formula; space group; system; method; calculated band gap [eV]
Au₃Ni₅; I4̄m2; FM spin arrangement; hybrid DFT (HSE06); 0.0
C₄H₅N₃O₅; P1̄; ε_biax = +0.75% in the (001) plane; rVV10; 2.4